PBEsol ΔSCF on HSE06 geometries predicts that a Si atom (bonded to 1 O at 1.66 Å and 2 Si at 2.38 Å; 1.5 Å from the defect's centre; 0.9 Å into the Si from the interface) at an O vacancy (charge 0; 0.3 Å into the Si from the interface) in a stack of SiO2 on Si(001) under 1.5% biaxial tension (remark: atoms' shifts narrowly missed their lab check; one small model of the interface; the frozen core made Si's shifts 12% too large in test molecules) has a Si 2p chemical shift relative to the same atom in the absence of the defect of -0.60 eV, a Si 2p chemical shift due to initial-state effects, relative to the same atom in the defect-free system of -0.09 eV and a screening part of the defect-induced Si 2p core-level shift (same atom, with vs. without the defect) of -0.51 eV.